crystal; system; method; remark; result
perovskite SrHfO3:La,N (1 La_Sr + 1 N_O per 8 f.u.); unstressed, most stable arrangement identified, Pm space group; r²SCAN+rVV10; not checked against measurements; "share of N in the valence band edge 0.43; share of O in the valence band edge 0.39; share of Hf in the valence band edge 0.15; share of Hf in the conduction band edge 0.77; share of Sr in the conduction band edge 0.08; share of La in the conduction band edge 0.07"
anatase TiO2 with 1 Sb for Ti and 1 N for O in 8 formula units; lowest arrangement found, stress-free, space group Cm; r²SCAN+rVV10; not checked against measurements; "share of N in the valence band edge 0.45; share of O in the valence band edge 0.43; share of Ti in the valence band edge 0.11; share of Ti in the conduction band edge 0.98"